{"formula": "KNa3Th2Te6", "sg": "C2/m", "xc": "r2SCAN+rVV10", "volume per atom [A^3/atom]": 34}
{"formula": "ScZnSn₂", "sg": "P4/mmm", "xc": "r²SCAN", "unsigned quadrupole coupling constant (QCC) of Zn [MHz]": 6.24, "highest-frequency Zn NQR line [MHz]": 1.87, "EFG V_zz (Sn) [×10²¹ V/m²]": 17.0, "Sn quadrupolar asymmetry parameter η_Q": 0.41}